Computed values

At the GGA-PBEsol level, OsSe2 (Pnnm) shows a softest optical mode frequency at q = 0 (negative if unstable) of 108.9 cm^-1.
At the MACE-MPA-0 (machine-learned potential) level, the barium strontium titanium oxide Ba2SrTi3O9 (Pmm2, #25) shows a softest optical mode frequency at q = 0 (negative if unstable) of -124.6 cm^-1.
At the MACE-MPA-0 (machine-learned potential) level, the potassium aluminum zirconium oxide KAlZr2O6 (P4/mmm, #123) shows a softest optical mode frequency at q = 0 (negative if unstable) of -321.5 cm^-1.
According to PET-OMat-S (machine-learned potential), the scandium lutetium nitride Sc3LuN (Pm-3m, #221) (constrained to the Sc3InN lattice) has a softest optical mode frequency at q = 0 (negative if unstable) of 148.6 cm^-1.
At the DFT-LDA level, rock salt SrTe (Fm-3m, #225) (under biaxial strain of +0.8% in the (001) plane) shows a softest optical mode frequency at q = 0 (negative if unstable) of 118.3 cm^-1.
According to PET-OMat-S (machine-learned potential), TiNb3Rh6Al2 (P-3m1) has a softest optical mode frequency at q = 0 (negative if unstable) of 30.28 cm^-1.
According to GGA-PBE, the lead tin carbide PbSn2C3 (P3m1, #156) has a softest optical mode frequency at q = 0 (negative if unstable) of 69.05 cm^-1.
According to GGA-PBEsol, W2GeSi3 (Cmmm, #65) (uniaxial [100] strain of -1%) has a softest optical mode frequency at q = 0 (negative if unstable) of 120.7 cm^-1.